When orthorhombic GdScO3 (-0.5% biaxial strain in the (001) plane) is calculated with DFT (PBE), the highest spin magnetic moment among all atomic sites is 6.775 μB, the strain-induced change in total energy is 0.678 meV atom⁻¹ and the mean in-plane stress σ∥ (positive = tensile) is -1.395 GPa.
We ran PBE0 on Sb4STe5 (Pm) (-1.5% uniaxial strain along [001]) and found that its calculated VBM–CBM gap is 0.80 eV.